DFT results

BEEF-vdW run on ZrTiAg, (101) film, about 10 Å thick, with Au for the outermost Ag finished: mean density of states in a window of roughly ±0.2 eV centred on EF = 1.168 states/eV per atom, spin polarization near EF = 5.92 %, highest spin moment of any atom = 0.674 μ_B
v2-sregTM run on Mg4AgCu [I422], (100) surface, 16.2 Å film finished: mean density of states in a window of roughly ±0.2 eV centred on EF = 0.403 states/eV per atom
r2SCAN-L run on Cu4Ni4Pt [No. 139] finished: mean density of states in a window of roughly ±0.2 eV centred on EF = 0.988 states/eV per atom
DFT-r2SCAN run on V5Ir4Pt [P4/mmm], (101) surface, 10.7 Å film finished: mean density of states in a window of roughly ±0.2 eV centred on EF = 0.875 states/eV per atom
DFT-HSE06 run on Sr2Ag [I4/mcm], (101) surface, 10.5 Å film finished: mean density of states in a window of roughly ±0.2 eV centred on EF = 0.763 states/eV per atom
HSE03 run on Al5Rh4Ir (1 0 1) [No. 123], 11.7 Å film finished: mean density of states in a window of roughly ±0.2 eV centred on EF = 0.343 states/eV per atom
PBEsol+SOC run on rocksalt USb finished: mean density of states in a window of roughly ±0.2 eV centred on EF = 3.254 states/eV per atom, highest spin moment of any atom = 1.942 μ_B, maximum absolute m_orb over all atomic sites = 3.131 μ_B; vs experiment: ordered moment = 2.82 μB (rock-salt, for U, neutron scattering)
DFT-PBEsol run on Y3PTe2 [No. 164] finished: mean density of states in a window of roughly ±0.2 eV centred on EF = 0.452 states/eV per atom, Hill shear modulus = 40.62 GPa, Hill-averaged Young's modulus = 103.0 GPa, elastic constant C11 = 127.4 GPa, elastic constant C12 = 35.92 GPa, elastic constant C13 = 58.75 GPa
optB88-vdW run on InIr2Mg (1 1 0) [No. 225], 4.5 Å film (remark: doubtful) finished: mean density of states in a window of roughly ±0.2 eV centred on EF = 0.982 states/eV per atom
vdW-DF-C09 run on BaGaAl [P-6m2], (11-20) surface, 8.9 Å film (remark: doubtful) finished: mean density of states in a window of roughly ±0.2 eV centred on EF = 0.563 states/eV per atom
DFT-PBEsol run on Co3RbO6 (0 1 0) [No. 12], 12.6 Å film finished: mean density of states in a window of roughly ±0.2 eV centred on EF = 0.510 states/eV per atom, spin polarization near EF = -80.52 %, highest spin moment of any atom = 1.795 μ_B
DFT-HSE06 run on AgCa2, film with its surfaces parallel to the (10-10) planes, about 7 Å thick, with Mg for the outermost Ca finished: mean density of states in a window of roughly ±0.2 eV centred on EF = 0.604 states/eV per atom
DFT-r2SCAN run on Al3RuNb2, film with its surfaces parallel to the (10-10) planes, about 13 Å thick (on the ordered crystal's own axes), with Si for the outermost Al finished: mean density of states in a window of roughly ±0.2 eV centred on EF = 0.578 states/eV per atom
DFT-r2SCAN run on NiAs-type IrSb (11-20), 10.0 Å film finished: mean density of states in a window of roughly ±0.2 eV centred on EF = 0.452 states/eV per atom
DFT-r2SCAN run on GaPtNb6 (1 0 0) [No. 139], 4.8 Å film finished: mean density of states in a window of roughly ±0.2 eV centred on EF = 1.030 states/eV per atom
DFT-PBEsol run on IrNi [I41/amd], (001) surface, 7.5 Å film finished: mean density of states in a window of roughly ±0.2 eV centred on EF = 1.686 states/eV per atom